First-principles data

1. tetragonal In12NiCo [I4/mmm, tetragonal], ε_biax = +1.5% in the (110) plane, all other strains zero: r²SCAN average nearest-neighbor distance 2.848 Å, min. In–1NN distance 2.700 Å, longest center-to-vertex distance in the In coordination polyhedron 3.459 Å
2. Zr2TiSn2Se10 [P3m1], -2.4% uniaxial strain along [1-100], other dimensions held: HSE06+D3 average nearest-neighbor distance 2.637 Å, min. Ti–1NN distance 2.563 Å, longest center-to-vertex distance in the Ti coordination polyhedron 2.587 Å
3. cubic InPd3 [Pm-3m, cubic], ε_biax = +3.6% in the (110) plane, all other strains zero: r²SCAN average nearest-neighbor distance 2.832 Å, min. Pd–1NN distance 2.832 Å, longest center-to-vertex distance in the Pd coordination polyhedron 2.934 Å
4. V2MoO8 [Cmm2], +1.5% uniaxial strain along [100], other dimensions held: r²SCAN average nearest-neighbor distance 1.736 Å, min. Mo–1NN distance 1.703 Å, longest center-to-vertex distance in the Mo coordination polyhedron 1.906 Å
5. orthorhombic CuMo [Pmma, orthorhombic], lattice parameters set to MoIr values: r²SCAN average nearest-neighbor distance 2.639 Å, mean bond length between the Cu site and its 12 nearest neighbours 2.750 Å
6. Ta2Co2SiGe [Pm], on the lattice of Ta2Pt2SiGe: r²SCAN average nearest-neighbor distance 2.500 Å
7. monoclinic Al2Ti2C3 [C2/m, monoclinic], [001]–[010] shear strain: +4.5%: r²SCAN average nearest-neighbor distance 2.034 Å, min. Ti–1NN distance 2.072 Å, longest center-to-vertex distance in the Ti coordination polyhedron 2.238 Å
8. tetragonal SnAgMn2Te4 [I-42m, tetragonal], lattice parameters set to Mn2AgSnSe4 values: r²SCAN average nearest-neighbor distance 2.567 Å, mean bond length between the Te site and its 4 nearest neighbours 2.606 Å